Computed values

Compound & Case & Method & Remark & Result \\
\hline
monoclinic ZrO$_{2}$($\bar{1}$11) ALD starting surface with 4.5 bridging hydroxyls (OH) per nm² & reaction O-H* + SiH2(NEt2)2 → O-SiH2(NEt2)* + HNEt2 (first ligand exchange), surface cell area 1.33 nm² & ωB97M-V//r²SCAN+rVV10 & r2SCAN+rVV10 missed its lab check on barriers; a higher saddle may lie on the way; the path ends above the lowest product, and the step's own rise may be far lower & energetic span δE, max(E$_{j}$ − E$_{i}$) with state j after state i, desorption included 1.41 eV \\
β-Si3N4(0001) with 6.0 Si-H and 6.0 NH per nm² & etch step (*N)2(*NH)SiH + HF(g) + H2O(g) → (*N)(*NH)SiHF + *NH + H2O(g) (HF breaking the Si-N back bond (to *N), with H2O as the proton's relay), 1.50 nm² cell & HSE06-D3(BJ)//r²SCAN+rVV10 & r2SCAN+rVV10 missed its lab check on barriers; a better way to the gas may need less & maximum energy increase from any state to any later state along the reaction path, counting desorption 1.03 eV \\
Ge(111) terminated with one Cl per outermost Ge atom & etch step (*Ge)GeCl3 + *Ge-Cl → *Ge-*Ge + GeCl4(g), where the two that stay were already bonded before the step (GeCl4 leaving, with a neighbour's Cl; once the site has reacted with 2 HCl), surface unit cell of 1.25 nm² & HSE06-D3(BJ)//r²SCAN+rVV10 with a ωB97M-V cluster correction & r2SCAN+rVV10 missed its lab check on barriers; includes the strain of a crowded layer; its electronic state is in doubt & highest overall barrier between any state and a later state, with the desorption step counted 0.65 eV \\
fluorinated wz-ZnO(10$\bar{1}$0), 11.9 F nm⁻² & ligand transfer F* + SiHCl3 → Cl* + SiHFCl2, which hands Cl to a top Zn atom (originally bonded to 4 F and 1 O), surface unit cell of 1.34 nm² & r²SCAN+rVV10 & this method missed its lab check on barriers; a higher saddle may lie on the way; a more strongly bound state lies off this path; includes a rearrangement after desorption; the saddle covers only a later part of the step; the surface is metastable, as it has a lower form & highest overall barrier between any state and a later state, with the desorption step counted 0.35 eV \\
hydroxylated α-cristobalite SiO$_{2}$(101) with 4.9 single silanols per nm² & reaction O-MoCl4* + iPrOH → O-MoCl3(OiPr)* + HCl (co-reactant's ligand exchange; following O-H* + MoCl5 → O-MoCl4* + HCl; the grafted Mo is bonded to one O of the surface), surface cell area 1.63 nm² & RPBE//r²SCAN+rVV10 & r2SCAN+rVV10 missed its lab check on barriers; the path ends above the lowest product, and the step's own rise may be far lower & energetic span δE, max(E$_{j}$ − E$_{i}$) with state j after state i, desorption included 0.85 eV \\
clean (110) surface of InP & etch step *PH2 + *PH → *P + PH3(g) (PH3 forming from PH2 and a neighbouring PH; once the site has reacted with 3 HF), surface unit cell of 1.47 nm² & r²SCAN+rVV10 & not checked against measurements; a better way to the gas may need less; a higher saddle may lie on the way; the initial surface may have a lower form; the reference surface relaxed to a lower form; the saddle covers only a later part of the step & highest overall barrier between any state and a later state, with the desorption step counted 2.02 eV \\
near-surface diffusion of atomic F into the Mo(111) slab & most weakly bound atom of a 5.8 atoms/nm² F adlayer (3 per cell), the rest remaining adsorbed, from its most stable subsurface site within 2.15 Å of the surface to its most stable site at a depth of 2.15–4.3 Å & RPBE on rescaled rev-vdW-DF2 geometries & not checked against measurements & E$_{a}$ (overall, without ZPE) 0.28 eV \\
bare zinc-blende ZnS(110) & etch step *Zn + *SH + HCl(g) → *Zn-Cl + H2S(g) (HCl turning SH into H2S; once the site has reacted with 1 HCl), 1.22 nm² cell & rev-vdW-DF2//r²SCAN+rVV10 & not checked against measurements; a barrierless path may exist; a better way to the gas may need less; a higher saddle may lie on the way & highest overall barrier between any state and a later state, with the desorption step counted 0.89 eV \\
near-surface diffusion of atomic N into the Pt(111) slab & most weakly bound atom of a 10.6 atoms/nm² N adlayer (5 per cell), the rest remaining adsorbed, from its most stable subsurface site within 2.15 Å of the surface to its most stable site at a depth of 2.15–4.3 Å & rev-vdW-DF2 & not checked against measurements & E$_{a}$ (overall, without ZPE) 1.15 eV; zero-point energy correction to the barrier -0.05 eV; frequency factor at 300 °C 1.1e+13 s⁻¹ \\
bare β-Ga2O3(010) & etch step *Ga + *OH + HF(g) → *Ga-F + H2O(g) (HF turning OH into H2O; once the site has reacted with 1 HF), 1.37 nm² cell & RPBE//r²SCAN+rVV10 & not checked against measurements; a higher saddle may lie on the way; includes a rearrangement after desorption; the surface is metastable, as it has a lower form & maximum energy increase from any state to any later state along the reaction path, counting desorption 0.97 eV \\
hydroxylated m-HfO$_{2}$($\bar{1}$11) with 2.3 terminal and 2.3 bridging OH groups per nm² & reaction O-H* + Si(OEt)4 → O-Si(OEt)3* + EtOH (first ligand exchange), surface cell area 1.31 nm² & HSE06-D3(BJ)//r²SCAN+rVV10 & r2SCAN+rVV10 missed its lab check on barriers; the path ends above the lowest product, and the step's own rise may be far lower & energetic span δE, max(E$_{j}$ − E$_{i}$) with state j after state i, desorption included 0.90 eV \\
Si$_{0.5}$Ge$_{0.5}$(100)-(2×1):H (one H per dimer atom) & etch step (*Ge)2(*SiH)Ge• + Br2(g) → (*Ge)2(*SiH)GeBr + Br(g) (the dangling bond taking Br from Br2), 1.22 nm² supercell & r²SCAN+rVV10 & this method missed its lab check on barriers; a higher saddle may lie on the way; no saddle was found; one random arrangement of the alloy; other bonds change too; semilocal DFT tends to lower or remove radicals' barriers; the by-product is still bonded & maximum energy increase from any state to any later state along the reaction path, counting desorption 1.07 eV \\
(0001) surface of LaF$_{3}$ & ligand transfer F* + GaCl3 → Cl* + GaFCl2, which hands Cl to a top La atom (originally bonded to 9 F), surface unit cell of 1.33 nm² & rev-vdW-DF2//r²SCAN+rVV10 & r2SCAN+rVV10 missed its lab check on barriers; a higher saddle may lie on the way; a lower path may exist; a more strongly bound state lies off this path & highest overall barrier between any state and a later state, with the desorption step counted 1.64 eV \\
inward diffusion of O at the Mo/Si-terminated tetragonal MoSi2(110) surface & 1.9 O atoms/nm², from its most stable site up to 2.15 Å deep to that 2.15 to 4.3 Å deep & BEEF-vdW on rescaled rev-vdW-DF2 geometries & not checked against measurements; a host atom moved far off its site & E$_{a}$ (overall, without ZPE) 2.58 eV \\
S diffusion in Rh toward the stepped (211) surface & from the preferred subsurface site in the top 2.15 Å to the preferred adsorption site, at 1.4 S atoms per nm² & r²SCAN+rVV10 on rescaled rev-vdW-DF2 geometries & not checked against measurements; the slab may have a lower magnetic state; a host atom moved far off its site; the saddle leads to a state with a displaced host atom & E$_{a}$ (overall, without ZPE) 0.21 eV \\
outward diffusive transport of N at the mixed Ni–Si termination of NiSi(010) & axes b < a < c, 1.7 N atoms/nm², from its most stable site up to 2.15 Å deep to that on the surface & RPBE on rescaled rev-vdW-DF2 geometries & not checked against measurements; a host atom moved far off its site; metastable, as a structure with a displaced host atom lies lower; a whole plane shifted sideways, so it may depend on the slab's size & E$_{a}$ (overall, without ZPE) 0.07 eV \\
inward diffusion of P on Si/Ti-terminated TiSi$_{2}$ (C54) (131) & cell axes ordered a < b < c, 1.4 P/nm², surface → subsurface (0–2.15 Å), most stable sites & r²SCAN+rVV10 on rescaled rev-vdW-DF2 geometries & not checked against measurements; the saddle leads to a state with a displaced host atom & E$_{a}$ (overall, without ZPE) 4.26 eV \\
H-covered 2×2 GaP(001) surface & reaction Ga(C2H5)3(g) + H* → Ga(C2H5)2* + C2H6(g) (exchange with a surface group; the molecule's C atom bonds to the surface group's H atom, and the rest of the molecule stays on the surface) at a surface P atom, one hydrogen atom per dimer, 1.18 nm² surface cell & RPBE//r²SCAN+rVV10 & not checked against measurements; includes a rearrangement after desorption & energetic span δE, max(E$_{j}$ − E$_{i}$) with state j after state i, desorption included 0.95 eV \\
diffusion of subsurface F toward the Cu(111) surface & F coverage 5.9 atoms/nm² (3 per cell), most weakly bound atom moving from its most stable subsurface site (depth ≤ 2.15 Å) to its most stable surface site, the rest staying adsorbed & rev-vdW-DF2 & not checked against measurements; a host atom moved far off its site; metastable, as a structure with another adatom moved lies lower; a lower route may have been missed; the saddle leads to a state with another adatom moved & E$_{a}$ (overall, without ZPE) 0.07 eV \\
GaAs(110) with one OH on each top Ga and one H on each top As & etch step *Ga + *OH + HCl(g) + H2O(g) → *Ga-Cl + H2O(g) + H2O(g) (HCl turning OH into H2O, with H2O as the proton's relay), surface unit cell of 1.35 nm² & RPBE//r²SCAN+rVV10 & not checked against measurements; a better way to the gas may need less; a higher saddle may lie on the way; a lower path may exist; the saddle covers only a later part of the step; the saddle may be that of another motion; the surface is metastable, as it has a lower form & highest overall barrier between any state and a later state, with the desorption step counted 0.48 eV \\
inward N diffusion step at the TiSi(210) surface terminated by Si and Ti & axes b < c < a, the most weakly bound atom of an adsorbed layer of 10.3 N atoms/nm² (10 per cell), with the others left on the surface, from its most stable site up to 2.15 Å deep to that 2.15 to 4.3 Å deep & r²SCAN+rVV10 on rescaled rev-vdW-DF2 geometries & not checked against measurements; the layer reconstructs the surface, and other reconstructions may be lower & E$_{a}$ (overall, without ZPE) 2.10 eV \\
W(110) whose terrace holds 0.9 I atoms per nm² & etch step *W + *I → WI(g) (the W is an adatom, and takes I from the terrace), surface unit cell of 1.13 nm² & r²SCAN+rVV10 & not checked against measurements; a higher saddle may lie on the way; the open-shell product is less sure; the saddle may be that of another motion & highest overall barrier between any state and a later state, with the desorption step counted 7.65 eV \\
N diffusing outward at the Al-terminated γ-phase TiAl(110) surface & indices of the four-atom cell, the most weakly bound atom of an adsorbed layer of 4.4 N atoms/nm² (3 per cell), with the others left on the surface, from its most stable site 2.15 to 5 Å deep to that up to 2.15 Å deep & rev-vdW-DF2 & not checked against measurements; the shallow and deep sites lie at nearly one depth & E$_{a}$ (overall, without ZPE) 2.17 eV; zero-point energy correction to the barrier -0.03 eV; frequency factor at 300 °C 8.2e+12 s⁻¹ \\
AlN(0001) with 0.75 ML F (relative to top-layer Al) & ligand transfer F* + Hacac → acac* + HF, which hands acac to a top Al atom (originally bonded to 3 N and 3 F), surface unit cell of 1.33 nm² & r²SCAN+rVV10 & this method missed its lab check on barriers; a bond has opened before the start, over an unknown barrier; other bonds change too; the barrier may be largely the molecule's release from another site; the polar slab has an unscreened field; the product has a lower form & highest overall barrier between any state and a later state, with the desorption step counted 1.95 eV \\